Computed values

Task: estimate the GGA-PBEsol result for a 2D sheet of MoTe4Br (uniaxial strain of +2% in the sheet plane, transverse to the shortest primitive vector).
Answer: in-plane transverse strain -0.037 %